Calculated properties

Crystal; Space group; System; Method; Mean atomic volume [Å³ per atom]
Sc₃Mn₂IrSnGe₂; Amm2; +3% uniaxial strain along [010]; MACE-MPA-0 (machine-learned potential); 17.9
Fe₄PtNi intermetallic; P6/mmm; +2% biaxial strain in the (0001) plane; OFR2; 12.1